Task: estimate the PBE+D3(BJ) result for a 2D sheet of MoZrSe4 (space group Cm, no. 8) (layer count 2).
Answer: work function 5.63 eV

Q: What does PBE+D3(BJ) give for a 2D sheet of BiTeI (space group P3m1, no. 156) (layer number N = 1) (remark: doubtful)?
A: The IP is 5.53 eV.

Task: estimate the rigid-ion Morse (force field) result for a scheelite ZrGeO4(001) slab (10.5 Å thick).
Answer: surface energy 1.44 J/m^2

Task: estimate the DFT (LDA) result for a 2D sheet of CuI (space group P4/nmm, no. 129) (layer number N = 1).
Answer: electron effective mass 0.33 m₀

Q: What does WC give for an Al3NPAs(11-20) slab (space group P3m1, no. 156) (5.5 Å thick)?
A: The IP is 5.10 eV.

Q: What does PBE+D3(BJ) give for the Bi_{Se} defect (next to 1 Sn and 2 Ti) in SnTiSe4 (space group P2/m, no. 10) (1 out of 16)?
A: The DOS near E_F (about ±0.4 eV) is 0.305 states/eV per atom.

Task: estimate the DFT-PBEsol result for a CrTiCN(11-20) slab (space group R3m, no. 160) (8.9 Å thick) (remark: not the ground state).
Answer: DOS near E_F (about ±0.2 eV) 0.560 states/eV per atom, spin polarisation in the vicinity of the Fermi level 32.43 % and maximum local spin moment 1.283 μ_B

Task: estimate the DFT (LDA) result for an ordered CoGe0.5Si0.5(100) slab (space group P21, no. 4) (8.9 Å thick) (remark: doubtful: it includes the strain energy of another functional's geometry).
Answer: surface energy 1.90 J/m^2